Computed values

When the complex formed by a substitutional B dopant and a substitutional B dopant in cubic diamond (carbon) (charge -1, spin 1/2, about D3d symmetry, nucleus: C with 4 C at 1.53 to 1.54 Å, 3.81 Å from the atom with the most spin, mean of 6 alike) is calculated with HSE, the isotropic ¹³C hyperfine coupling constant is 4.05 MHz, the b(¹³C) (where A∥ = a + 2b) is 0.96 MHz, the atomic spin population (Voronoi partitioning) is 0.006 electrons, the PAW-sphere s spin population of the atom is 0.001 electrons and the p-orbital spin population in the atom's PAW sphere is 0.003 electrons.
We ran r²SCAN on HSE06 geometries on the complex formed by the F interstitial and an Al dopant on a Si site in 4H-silicon carbide (4H polytype, charge -1, spin 1/2, on the hexagonal site of Si, about C1 symmetry, nucleus: C with 4 Si at 1.88 to 1.89 Å, 2.8 Å from the atom with the most spin) (remark: this charge is never the stable one; in a test radical the isotropic part was over 25% off the all-electron value) and found that its isotropic ¹³C hyperfine coupling constant is 24.7 MHz and its b(¹³C) (where A∥ = a + 2b) is 6.79 MHz.